First-principles data

Sc5SnTe5 in C2/m, (100) face, 12.2 Å thick / r2SCAN+SOC / D(E) averaged from about 0.2 eV below to about 0.2 eV above EF 0.417 states/eV per atom
Cs2SiS3 in C2/m / revPBE0 / computed maximum gap around the Fermi energy 4.887 eV / computed HOMO-LUMO gap 4.887 eV
Ni2AuAgSn4 in C2/m / DFT (LDA) / D(E) averaged from about 0.2 eV below to about 0.2 eV above EF 0.457 states/eV per atom
strontium triarsenide (SrAs3) in C2/m, Ge_As (6-fold site), with 8.33% germanium / rMS-RPBEl / D(E) averaged from about 0.4 eV below to about 0.4 eV above EF 0.155 states/eV per atom
HgZn2Te3 in Cc, (010) face, 13.2 Å thick / HSEsol / electron affinity 3.80 eV
chromium pentafluoride (CrF5) in C2/c, Cl_F (site 2 of 3), 1/30 substitution / hybrid DFT (HSE06) / computed HOMO-LUMO gap 1.492 eV / total spin magnetic moment of the cell 6 Bohr magnetons / largest on-site spin moment 1.492 Bohr magnetons
Ti2Ni in I4/mcm, (100) face, 11.9 Å thick / DFT (r2SCAN) / computed band-gap energy 0.00 eV
TiTaCo2 in P4/mmm, (110) face, 4.0 Å thick / DFT (LDA) / D(E) averaged from about 0.2 eV below to about 0.2 eV above EF 1.075 states/eV per atom
BeCdSe2 in Pna2_1, (010) face, 11.9 Å thick / hybrid DFT (HSE06) / electron affinity 3.31 eV
Ba3InSb2O9 in P-3m1 / AM05 / D(E) averaged from about 0.4 eV below to about 0.4 eV above EF 0.056 states/eV per atom
Al2Ga4P5As in P1 / DFT (r2SCAN) / volume per atom 20.7 Å^3/atom
Ta5Nb3Ru in Imm2 / DFT (r2SCAN) / ρ 13.57 g/cm^3 / average nearest-neighbour interatomic distance 2.802 Å / a-axis lattice constant 3.268 Å / lattice parameter b 9.814 Å / unit-cell edge length c 9.800 Å / mean Ta–neighbor distance (8 nearest neighbors) 2.838 Å
Sc2TiRh5B2 in P4/mbm / BLYP / D(E) averaged from about 0.4 eV below to about 0.4 eV above EF 0.336 states/eV per atom
Na2Cu2CrTe4 in C2/m, (010) face, 7.9 Å thick / DFT (r2SCAN) / magnetic moment per atom 0.33 μ_B/atom
hafnium disilicide (HfSi2) in C2/c, Sn_Si (next to 4 Hf and 4 Si), 1/20 substitution / DFT (r2SCAN) / a-axis lattice constant 3.685 Å / lattice parameter b 14.67 Å / unit-cell edge length c 3.662 Å / avg. dopant–NN distance (8 neighbors) 2.789 Å / ΔV/V (per-atom volumes) 1.861 %
Mg3AgIn in Pm-3m / DFT-PBEsol / D(E) averaged from about 0.4 eV below to about 0.4 eV above EF 0.333 states/eV per atom